Simulation summary

Task: estimate the r2SCAN result for trigonal ordered Ga0.75Al0.25As (P3m1).
Answer: volume per atom 22.8 Å³ per atom

Task: estimate the PET-MAD-S 1.6+D3(BJ) (machine-learned potential) result for Ga4SeS5 (P1).
Answer: bulk modulus B 42 GPa